First-principles data

Crystal, Space group, Case, Method, Remark, Result, measured
millerite-type nickel monoselenide, -, -, DFT (LDA), doubtful: it includes the strain energy of another functional's geometry, formation enthalpy -0.3 eV per atom, "NiSe (phase not stated): formation enthalpy = -14.1 kcal/mol, or -0.306 eV/atom (298 K)"
HfTiNb2N4, No. 25, under biaxial strain of +1.5% in the (001) plane, PET-MAD-S 1.6 (machine-learned potential), -, "strain energy 6.491 meV/atom; average in-plane normal stress (+ tensile, − compressive) 6.276 GPa", -
CaHgOS, No. 186, -, DFT-PBEsol, -, bulk modulus B_0 69 GPa, -
Bi2TiAlO6, No. 38, -, DFT-PBEsol, -, mean atomic volume 12 Å3/atom, -